compound & symmetry & functional & remark & result \\
\hline
BiAuO$_2$ & P2$_1$/m & DFT-r2SCAN & - & elastic constant C$_{11}$ 128 GPa; elastic constant C$_{12}$ 48.2 GPa; elastic constant C$_{13}$ 37.3 GPa; elastic constant C$_{22}$ 108 GPa; elastic constant C$_{23}$ 44.0 GPa; elastic constant C$_{33}$ 75.9 GPa \\
MnTi$_4$(PO$_4$)$_6$ & R-3 & r2SCAN+U & - & elastic constant C$_{15}$ -0.9 GPa \\
Y$_4$Pd$_2$Ga$_5$ & P2/m & DFT-r2SCAN & - & elastic constant C$_{46}$ 1.1 GPa \\
YZr$_3$ & Cmcm & DFT-r2SCAN & - & elastic constant C$_{11}$ 136 GPa; elastic constant C$_{12}$ 45.1 GPa; elastic constant C$_{13}$ 46.8 GPa; elastic constant C$_{22}$ 138 GPa; elastic constant C$_{23}$ 47.9 GPa; elastic constant C$_{33}$ 146 GPa \\
BaYZn$_2$Ge$_2$ & P6$_3$/mmc & DFT-r2SCAN & - & elastic constant C$_{11}$ 144 GPa; elastic constant C$_{12}$ 36.8 GPa; elastic constant C$_{13}$ 28.8 GPa; elastic constant C$_{33}$ 97.3 GPa; elastic constant C$_{44}$ 39.5 GPa \\
Ta$_4$AlC$_3$ MAX phase & - & DFT-r2SCAN & - & elastic constant C$_{11}$ 465 GPa; elastic constant C$_{12}$ 156 GPa; elastic constant C$_{13}$ 152 GPa; elastic constant C$_{33}$ 396 GPa; elastic constant C$_{44}$ 183 GPa \\
CuAuIn$_2$S$_4$ & Fmm2 & DFT-r2SCAN & - & elastic constant C$_{44}$ 27.3 GPa; elastic constant C$_{55}$ 20.8 GPa; elastic constant C$_{66}$ 7.2 GPa \\
SrCr$_2$F$_6$ & C2/m & r2SCAN+U & - & elastic constant C$_{44}$ 34.2 GPa; elastic constant C$_{55}$ 29.7 GPa; elastic constant C$_{66}$ 7.3 GPa; elastic constant C$_{15}$ 8.0 GPa; elastic constant C$_{25}$ -10.4 GPa; elastic constant C$_{35}$ 6.1 GPa \\
CuSnTe2 & P2/m & r2SCAN+rVV10 & - & elastic constant C$_{11}$ 89.6 GPa; elastic constant C$_{12}$ 35.0 GPa; elastic constant C$_{13}$ 25.1 GPa; elastic constant C$_{22}$ 70.8 GPa; elastic constant C$_{23}$ 29.6 GPa; elastic constant C$_{33}$ 52.6 GPa \\
Sr3Ir2In3 & Cmcm & DFT-r2SCAN & - & elastic constant C$_{11}$ 74.2 GPa; elastic constant C$_{12}$ 38.2 GPa; elastic constant C$_{13}$ 55.1 GPa; elastic constant C$_{22}$ 62.8 GPa; elastic constant C$_{23}$ 32.8 GPa; elastic constant C$_{33}$ 89.5 GPa \\
CaNiSb & Pnma & DFT-r2SCAN & - & elastic constant C$_{44}$ 57.1 GPa; elastic constant C$_{55}$ 46.1 GPa; elastic constant C$_{66}$ 41.5 GPa \\
Dy$_2$CuGe$_4$O$_{12}$ & P-1 & DFT-r2SCAN & - & elastic constant C$_{45}$ -12.3 GPa; elastic constant C$_{46}$ 3.3 GPa; elastic constant C$_{56}$ -1.4 GPa \\
Zr$_3$Fe$_3$CuGe$_2$ & P-62m & DFT-r2SCAN & - & elastic constant C$_{11}$ 224 GPa; elastic constant C$_{12}$ 77.1 GPa; elastic constant C$_{13}$ 109 GPa; elastic constant C$_{33}$ 192 GPa; elastic constant C$_{44}$ 97.9 GPa \\
Ba$_3$GaAs & C2/m & r2SCAN+rVV10 & elastically unstable & elastic constant C$_{11}$ 36.9 GPa; elastic constant C$_{12}$ 8.1 GPa; elastic constant C$_{13}$ 18.8 GPa; elastic constant C$_{22}$ 45.3 GPa; elastic constant C$_{23}$ 15.1 GPa; elastic constant C$_{33}$ 39.6 GPa \\
Ba11Cd6Sb12 & C2/m & r2SCAN+rVV10 & - & elastic constant C$_{44}$ 22.8 GPa; elastic constant C$_{55}$ 19.8 GPa; elastic constant C$_{66}$ 26.1 GPa; elastic constant C$_{15}$ 3.7 GPa; elastic constant C$_{25}$ 0.5 GPa; elastic constant C$_{35}$ -1.7 GPa \\
Bi$_2$MnScO$_6$ & C2/c & r2SCAN+U & - & elastic constant C$_{44}$ 51.9 GPa; elastic constant C$_{55}$ 66.2 GPa; elastic constant C$_{66}$ 59.0 GPa; elastic constant C$_{15}$ 7.4 GPa; elastic constant C$_{25}$ -4.8 GPa; elastic constant C$_{35}$ -19.8 GPa \\
Y$_4$RhSe$_2$S & P2/m & DFT-r2SCAN & - & elastic constant C$_{11}$ 118 GPa; elastic constant C$_{12}$ 49.0 GPa; elastic constant C$_{13}$ 50.9 GPa; elastic constant C$_{22}$ 133 GPa; elastic constant C$_{23}$ 53.7 GPa; elastic constant C$_{33}$ 119 GPa \\
C$_4$H$_4$CdN$_4$O$_6$ & P2$_1$/c & r2SCAN+rVV10 & - & elastic constant C$_{11}$ 36.2 GPa; elastic constant C$_{12}$ 16.5 GPa; elastic constant C$_{13}$ 24.1 GPa; elastic constant C$_{22}$ 28.4 GPa; elastic constant C$_{23}$ 18.7 GPa; elastic constant C$_{33}$ 45.0 GPa \\
Zr4Rh3Ge & Pm & DFT-r2SCAN & - & elastic constant C$_{46}$ 6.0 GPa \\
LaPt$_5$Sb & R-3 & DFT-r2SCAN & elastically unstable & elastic constant C$_{15}$ 6.1 GPa \\
ZrNb$_5$C$_5$ & C2/m & DFT-r2SCAN & - & elastic constant C$_{46}$ -1.6 GPa \\
ordered Ba$_3$Sb$_{1.5}$P$_{0.5}$ & P2$_1$/c & r2SCAN+rVV10 & - & elastic constant C$_{11}$ 37.5 GPa; elastic constant C$_{12}$ 23.9 GPa; elastic constant C$_{13}$ 18.0 GPa; elastic constant C$_{22}$ 56.0 GPa; elastic constant C$_{23}$ 18.4 GPa; elastic constant C$_{33}$ 30.5 GPa \\
MoNiRh$_2$ & Pmmn & DFT-r2SCAN & - & elastic constant C$_{11}$ 491 GPa; elastic constant C$_{12}$ 170 GPa; elastic constant C$_{13}$ 207 GPa; elastic constant C$_{22}$ 457 GPa; elastic constant C$_{23}$ 187 GPa; elastic constant C$_{33}$ 430 GPa \\
CuPdO$_3$ & Cmmm & DFT-r2SCAN & elastically unstable & elastic constant C$_{44}$ -8.2 GPa; elastic constant C$_{55}$ 46.3 GPa; elastic constant C$_{66}$ 94.8 GPa \\
Ba5Ta4O15 & P-3m1 & DFT-r2SCAN & - & elastic constant C$_{11}$ 252 GPa; elastic constant C$_{12}$ 83.6 GPa; elastic constant C$_{13}$ 73.0 GPa; elastic constant C$_{33}$ 194 GPa; elastic constant C$_{44}$ 55.0 GPa; elastic constant C$_{14}$ 16.3 GPa \\
Ta$_2$Rh$_3$Pt$_4$ & C2/m & DFT-r2SCAN & - & elastic constant C$_{11}$ 420 GPa; elastic constant C$_{12}$ 231 GPa; elastic constant C$_{13}$ 191 GPa; elastic constant C$_{22}$ 383 GPa; elastic constant C$_{23}$ 222 GPa; elastic constant C$_{33}$ 433 GPa \\
Sr$_3$Zn$_2$Sn$_4$ & C2/m & DFT-r2SCAN & - & elastic constant C$_{46}$ -5.2 GPa \\
La$_3$CF$_5$ & C2/c & DFT-r2SCAN & - & elastic constant C$_{11}$ 142 GPa; elastic constant C$_{12}$ 56.2 GPa; elastic constant C$_{13}$ 56.8 GPa; elastic constant C$_{22}$ 135 GPa; elastic constant C$_{23}$ 67.6 GPa; elastic constant C$_{33}$ 138 GPa \\
MoRuB & Pnma & DFT-r2SCAN & - & elastic constant C$_{11}$ 423 GPa; elastic constant C$_{12}$ 222 GPa; elastic constant C$_{13}$ 198 GPa; elastic constant C$_{22}$ 454 GPa; elastic constant C$_{23}$ 228 GPa; elastic constant C$_{33}$ 602 GPa \\
C3H2K2O5 & P21/c & r2SCAN+rVV10 & - & elastic constant C$_{44}$ 9.0 GPa; elastic constant C$_{55}$ 13.9 GPa; elastic constant C$_{66}$ 15.0 GPa; elastic constant C$_{15}$ 4.4 GPa; elastic constant C$_{25}$ -1.2 GPa; elastic constant C$_{35}$ 2.1 GPa \\
arsenopyrite-type cobalt diantimonide & - & DFT-r2SCAN & - & elastic constant C$_{44}$ 69.1 GPa; elastic constant C$_{55}$ 55.9 GPa; elastic constant C$_{66}$ 93.2 GPa; elastic constant C$_{15}$ 12.8 GPa; elastic constant C$_{25}$ -8.2 GPa; elastic constant C$_{35}$ -31.9 GPa \\
UCoGe & Pnma & DFT-r2SCAN & - & elastic constant C$_{11}$ 140 GPa; elastic constant C$_{12}$ 59.7 GPa; elastic constant C$_{13}$ 70.6 GPa; elastic constant C$_{22}$ 199 GPa; elastic constant C$_{23}$ 98.8 GPa; elastic constant C$_{33}$ 171 GPa \\